A Ga atom (bonded to 5 O; to 4 O without the defect; 3.41 Å from the defect) at an O vacancy holding two H (charge 0; as two H on metals; the missing O was bonded to 3 Ga; nearest metals Ga at 1.6 Å, Ga at 1.8 Å, Ga at 2.7 Å, Ga at 2.8 Å and Ga at 3.4 Å) in amorphous Ga2O3 was studied in LAK on r2SCAN geometries (remark: such values missed their lab check; a learned potential made the glass), where its quadrupole coupling C_Q of ⁷¹Ga equals 20.1 MHz. the reaction CH3NC(CH3)NCH2O* + O* → CH3NC(CH3)NCHO* + OH* on Cu(111) was studied in harmonic transition-state theory on RPBE//rev-vdW-DF2, where its log10 of the forward rate constant in s⁻¹ (200 °C, per site at unit coverages) equals 5.2, its log10 of the forward rate constant in s⁻¹ (300 °C, per site at unit coverages) equals 6.5, its log10 of the forward rate constant in s⁻¹ (400 °C, per site at unit coverages) equals 7.5 and its log10 of the backward rate constant in s⁻¹ (300 °C, per site at unit coverages) equals -3.6. Within PBEsol, Co on Al's site in IrAl (Pm-3m) is found to have a local magnetic moment of the Co defect atom along the cell's of 1.61 μB. Within r2SCAN+rVV10, Al0.67Sc0.33N with 8.33% cation-site La doping in the layered-hexagonal (h-BN-type) phase, layers held planar (clamped to the wurtzite phase's (0001) plane at -1% biaxial strain, one quasi-random Al28Sc16La4N48 cell) is found to have a mean Bader charge of Al of 2.50 e, a mean Bader charge of Sc of 1.85 e, a mean Bader charge of La of 1.73 e and a mean Bader charge of N of -2.22 e.